rVV10 run on CdClSb [P21/m] finished: avg. NN distance at the Cl site (2 neighbors) = 2.689 Å
HSE06+D3 run on Cl2NbSe2 [C2/m] finished: avg. NN distance at the Cl site (2 neighbors) = 2.593 Å